First-principles data

Experiment gives AgBiSe2 (P-3m1) a formation enthalpy of -0.244 eV/atom (298 K, EMF). rhombohedral silver bismuth selenide was studied in r2SCAN+rVV10, where its E_form equals -0.33 eV atom⁻¹. Within r2SCAN+U, Li4Mn8Fe3AlO16 (space group #6) is found to have an atomic volume of 12.1 Å³/atom. Within r²SCAN, Y12MnCo4Pb (space group Immm) is found to have a bulk modulus of 55 GPa. Nb3CrZn2C (space group Fd-3m) was studied in GGA-PBEsol, where its crystallographic density Dx equals 8.12 g/cm^3, its energy relative to competing phases equals 105 meV atom⁻¹ and its DOS at EF equals 0.63 per eV per atom. VCrMn4Co6B6 (space group Amm2) was studied in r²SCAN, where its atomic volume equals 9.3 Å³/atom. Within r²SCAN, CuFe2S4 (space group R3m) is found to have an atomic volume of 15.6 Å³/atom. Within r2SCAN+U, KBaLaTi2ReO9 (space group #99) is found to have a crystallographic density Dx of 6.64 g/cm^3, an energy relative to competing phases of 19 meV atom⁻¹ and a DOS at EF of 0.08 per eV per atom. The (100) surface of BeCN2 (space group #36) was studied in r²SCAN, where its surface energy γ equals 0.46 J m-2. Within r²SCAN, Hf2Mn3Fe (space group R-3m) is found to have an atomic volume of 15.2 Å³/atom. Within r²SCAN, VCuSi2 (space group I4/mmm) is found to have an atomic volume of 12.8 Å³/atom. Sr3NiO5 (space group #123) was studied in r²SCAN (remark: the magnetic order is undecided), where its largest atom-resolved magnetic moment equals 0.60 μ_B, its Js equals 0.07 T, its magnitude of the spin polarisation of the Fermi-level density of states equals 74 % and its lowest energy among non-FM spin configurations, referenced to FM equals 0.0 meV per magnetic atom. KAg5Te3 (space group P42/mnm) was studied in HSE, where its theoretical electronic band gap equals 0.24 eV.